Simulation summary

| Crystal | Space group | Method | Remark | Formation enthalpy [eV per atom] |
|---|---|---|---|---|
| Ge₆Se₅Te | C2/m | DFT-LDA | doubtful: it includes the strain energy of another functional's geometry | -0.19 |
| CaLaRu₄P₄ | Cmmm | HSE06 hybrid DFT | - | -1.16 |
| ordered BaYAgS₂Te₀.₅Se₀.₅ | Amm2 | optB86b-vdW | doubtful: it includes the strain energy of another functional's geometry | -1.65 |
| Ir6Zn3ZrAl2 | Immm | r2SCAN meta-GGA | - | -0.69 |
| Zr6Ag3Al2In | Cmmm | r2SCAN meta-GGA | - | -0.26 |
| In4BAs2PSb2 | Cm | mBEEF | doubtful: it includes the strain energy of another functional's geometry | -0.09 |
| RuIrCuAl₃ | P2/m | SevenNet-0 (machine-learned potential) | - | -0.49 |
| V₂Ir₃Mg | P4/mmm | r2SCAN meta-GGA | - | -0.53 |
| NaPrSe₂ | R3̄m | PET-OMat-S (machine-learned potential) | - | -1.68 |
| NiAsTe | Pmn21 | DFT-LDA | - | -0.26 |
| NbWVC3 | Cm | BEEF-vdW | doubtful: it includes the strain energy of another functional's geometry | -0.13 |
| ordered CaHgSi₀.₅Ge₀.₅ | P6̄m2 | PET-OMAD-S (machine-learned potential) | - | -0.48 |